rVV10 run on Sn2SSeTe2 (P3m1), +2% biaxial strain in the (0001) plane, other dimensions held (remark: doubtful: it relaxed to a cell whose proportions differ from the given one's by over 8%; without LO-TO splitting) finished: highest optical phonon frequency at Γ = 217 cm^-1
GGA-PBEsol run on tetragonal In₈NP₇ (P4̄m2) (remark: without LO-TO splitting) finished: highest optical phonon frequency at Γ = 449 cm^-1